SiTeZr (#129) | PBEsol + SOC | highest phonon energy 42 meV
TbCoSi2 (Cmcm) | r²SCAN | highest phonon energy 53 meV
C2CoFeLa (#119) | r²SCAN | highest phonon energy 80 meV
Pt6CuGa (Fm-3m) | r²SCAN | highest phonon energy 27 meV
ordered ZnTe0.5Se0.5 (#115), valence-band holes | PBEsol on HSE06 bands + SOC | highest phonon energy 29 meV
Au2Nb (#191) | PBEsol + SOC | highest phonon energy 27 meV
Bi3In5 (#140) | PBEsol + SOC | highest phonon energy 13 meV
CaGe3 (#139) | r²SCAN | highest phonon energy 28 meV
CuIr2La2 (#71) | PBEsol + SOC | highest phonon energy 28 meV
Pd2SnTb (#225) | r²SCAN | highest phonon energy 19 meV
WAl5 (P6322) | PBEsol + SOC | highest phonon energy 51 meV
Sc5ZrZn4 (P4/mmm) | r²SCAN | highest phonon energy 31 meV